DFT results

With PET-OMat-S (machine-learned potential), we obtain for the (100) surface of Y2Ge5 (Pmmn) (5.8 Å film) a surface energy of 1.00 J/m².
With DFT-PBEsol, we obtain for ordered Ta0.5Nb0.5P (#7) a bulk modulus of 212 GPa.